the gas-phase reaction CH2F2 → CH2F + F was studied in CCSD(T)//PBE0-D3(BJ) (remark: not checked against measurements), where its heat of reaction, ΔH, at 298 K equals 494.5 kJ mol⁻¹.
Fe [Im-3m] (in tension along [100], other stresses relaxed) was studied in PBEsol, where its tensile modulus at low strain equals 208 GPa.
gaseous StBu⁺ (rearranged, cation of: tert-butanethiyl radical) was studied in ωB97M-V//ωB97X-D3(BJ), where its ground-state 2S + 1 value equals 1.
Within ωB97M-V//PBE0-D3(BJ), the gas-phase reaction SiH2(CH3)2 → Si(CH3)2 + H2 (remark: not checked against measurements) is found to have a heat of reaction, ΔH, at 298 K of 229.7 kJ mol⁻¹.